At the r2SCAN meta-GGA level, ZnGa3TiN5 (C2221) (temperature: 300) shows a lattice thermal conductivity along c at 300 K by the Boltzmann equation in r2SCAN of 62.94 W/(m K).
At the r²SCAN+rVV10 level, PtTm2O2S2Cl2 (P-3m1, No. 164) (temperature: 300) shows a lattice thermal conductivity along c at 300 K by the Boltzmann equation in r2SCAN of 1.09 W/(m K).
At the r²SCAN+rVV10 level, Tm(OH)2Cl (P21/m) shows a lattice thermal conductivity along c at 300 K by the Boltzmann equation in r2SCAN of 3.29 W/(m K).
At the r2SCAN meta-GGA level, NaTaB2O6 (R-3c, No. 167) (temperature: 300) shows a lattice thermal conductivity along c at 300 K by the Boltzmann equation in r2SCAN of 2.21 W/(m K).
According to r2SCAN meta-GGA, the lithium zinc tungsten nitride Li4ZnWN4 (Pmmn, No. 59) (temperature: 300) has a lattice thermal conductivity along c at 300 K by the Boltzmann equation in r2SCAN of 7.29 W/(m K).
According to r2SCAN meta-GGA, Cu4TiS4 (P-43m) (temperature: 300) has a lattice thermal conductivity along c at 300 K by the Boltzmann equation in r2SCAN of 4.23 W/(m K).
According to r2SCAN meta-GGA, the samarium gallium tin oxide Sm3Ga5SnO14 (P3, No. 143) (temperature: 300) has a lattice thermal conductivity along c at 300 K by the Boltzmann equation in r2SCAN of 2.02 W/(m K).
According to r2SCAN meta-GGA, α-PbO2-type magnesium hydride (temperature: 300) has a lattice thermal conductivity along c at 300 K by the Boltzmann equation in r2SCAN of 23.48 W/(m K).
At the r2SCAN meta-GGA level, wolframite-type scandium niobate (temperature: 300) shows a lattice thermal conductivity along c at 300 K by the Boltzmann equation in r2SCAN of 10.80 W/(m K).
At the r2SCAN meta-GGA level, Na2Pb2O5 (Cmcm) (temperature: 300) shows a lattice thermal conductivity along c at 300 K by the Boltzmann equation in r2SCAN of 2.27 W/(m K).